Calculated properties

- TiGeSi [F222]: PBE mean atomic volume 15.2 Å^3/atom
- ZrWN2 [P-6m2], 4 + 4 superlattice: PBEsol theoretical bandgap 0.00 eV